First-principles data

* rhombohedral Ir (R-3m, rhombohedral): GFN1-xTB (tight binding) energy relative to fcc 32.43 meV/atom
* 4H-Cu (P63/mmc): GFN1-xTB (tight binding) energy relative to fcc 0.45 meV/atom